Formula; Symmetry; Theory; Average volume per atom [Å³ per atom]
GePt₂Si; #26; PET-MAD-S 1.6 (machine-learned potential); 15.8